First-principles data

LDA run on titanium molybdenum telluride (TiMoTe₄) (P2₁/m) (remark: doubtful: it includes the strain energy of another functional's geometry) finished: formation enthalpy = -0.45 eV atom⁻¹
GGA-PBE run on MoCrTe6 (Fm-3m) finished: formation enthalpy = 0.41 eV atom⁻¹